Formula & System & Functional & Remark & Result \\
\hline
amorphous indium-zinc oxide (1:1 In:Zn) & O atom (neighbours Zn at 2.06 Å (which has 4 O), Zn at 2.17 Å (5 O), In at 2.22 Å (6 O), In at 2.29 Å (6 O), In at 2.29 Å (6 O)), sample 6, generated by quenching, no defect introduced & HSE06 ΔSCF on r²SCAN geometries & not checked against measurements; a learned potential made the glass & core-level O 1s binding-energy shift (relative to its element's mean in the defect-free film) -0.16 eV \\
amorphous multicomponent oxide with In, Ga and Zn cations in a mole ratio of 1:2:1 & O atom (neighbours Ga at 1.83 Å (which has 4 O), Zn at 1.97 Å (5 O), In at 2.05 Å (5 O); 3.6 Å from the defect) at an O vacancy (charge 0; the missing O was bonded to 2 Ga and 2 Zn; nearest metals Ga at 1.3 Å, Zn at 1.8 Å, Zn at 2.0 Å, Ga at 2.4 Å and Ga at 3.2 Å) & LAK ΔSCF on r²SCAN geometries & not checked against measurements; a learned potential made the glass; includes a lasting rearrangement of the glass & core-level O 1s binding-energy shift (relative to its element's mean in the defect-free film) 0.22 eV \\
HfO$_{2}$/SiO$_{2}$ on a (110)-oriented silicon substrate & O atom (bonded to 3 Hf at 2.03 to 2.29 Å; 2.4 Å from the defect's centre; 3.2 Å into the amorphous HfO2 from the SiO2/HfO2 interface nearest the channel's upper face) at an O vacancy (charge 0; 2.9 Å into the amorphous HfO2 from the SiO2/HfO2 interface nearest the channel's upper face) in a stack & PBEsol ΔSCF on HSE06 geometries & atoms' shifts narrowly missed their lab check; one small model of the interface; includes this model's interface dipole; not converged with the cell's size & core-level O 1s binding-energy shift (relative to the mean line inside the amorphous SiO2 on the channel's upper face without the defect) -1.57 eV; initial-state part of the O 1s shift (relative to the mean line inside the amorphous SiO2 on the channel's upper face without the defect) -0.20 eV \\
a-HfO$_{2}$-coated a-InGa$_{3}$Zn$_{2}$O$_{8}$ & O atom (bonded to 1 H at 1.00 Å, 1 Ga at 1.81 Å and 1 In at 2.16 Å; bonded to the added H; 3.6 Å into the amorphous InGa3Zn2O8 from the interface) at N on O's site with added H (charge 0; 4.9 Å into the amorphous InGa3Zn2O8 from the interface) in a stack & r²SCAN ΔSCF on HSE06 geometries & atoms' shifts narrowly missed their lab check; one small model of the interface; includes a wider rearrangement of the stack & core-level O 1s binding-energy shift (relative to the same atom without the defect) 0.95 eV \\
SiO$_{2}$/Si$_{3}$N$_{4}$ & O atom (bonded to 2 Si at 1.61 to 1.67 Å with an angle of 126°; 2.4 Å from the defect's centre; 0.8 Å into the amorphous Si3N4 from the interface) at a Si dangling bond (backed by two N and one O) with added Br (charge 0; 0.2 Å into the amorphous SiO2 from the interface) in a stack & HSE06 ΔSCF & atoms' shifts narrowly missed their lab check; one small model of the interface & core-level O 1s binding-energy shift (relative to the same atom without the defect) 0.29 eV \\
a-ZrO$_{2}$-coated a-Al$_{2}$O$_{3}$ & O atom (bonded to 1 Al at 1.86 Å and 2 Zr at 2.09 to 2.14 Å; 0.3 Å from the defect's centre; 0.1 Å into the amorphous ZrO2 from the interface) at an O vacancy (charge +2; 0.1 Å into the amorphous Al2O3 from the interface) in a stack & PBEsol ΔSCF on HSE06 geometries & atoms' shifts narrowly missed their lab check; one small model of the interface; includes a wider rearrangement of the stack; atoms move off their sites; the defect has rebonded away from its first site & core-level O 1s binding-energy shift (relative to the mean line inside the amorphous ZrO2 without the defect) 0.88 eV; initial-state part of the O 1s shift (relative to the mean line inside the amorphous ZrO2 without the defect) 0.57 eV; final-state (screening) part of the O 1s shift (relative to the mean line inside the amorphous ZrO2 without the defect) 0.31 eV \\
hexagonal lanthanum oxide & Ge–vacancy complex (Ge$_{La}$–V$_{La}$), charge -2, atom: O with 3 La at 2.28 to 2.30 Å, 2.5 Å from the defect & r²SCAN ΔSCF & such values missed their lab check & core-level O 1s binding-energy shift (relative to the same site in the perfect crystal) -0.59 eV; core-level O 1s binding-energy shift (relative to the mean over O's sites in the perfect crystal) -0.46 eV; initial-state part of the O 1s shift (relative to the same site in the perfect crystal) -0.56 eV; final-state (screening) part of the O 1s shift (relative to the same site in the perfect crystal) -0.03 eV \\
clean Rh(111) surface & O atom (bonded to 3 Rh of the surface) of the adsorbed product of the step OMe* → O* + CH3* (earlier: OMe is adsorbed alone), adsorption density 1.01 nm⁻² & r²SCAN ΔSCF on r²SCAN+rVV10 geometries & not checked against measurements; the product may have lower forms & core-level O 1s binding-energy shift (relative to O bonded to H and C in gaseous MeOH, after adding the adsorbate-free surface's work function) -4.22 eV; initial-state part of the O 1s shift (relative to O bonded to H and C in gaseous MeOH, after adding the adsorbate-free surface's work function) 1.84 eV; final-state (screening) part of the O 1s shift (relative to O bonded to H and C in gaseous MeOH, after adding the adsorbate-free surface's work function) -6.06 eV \\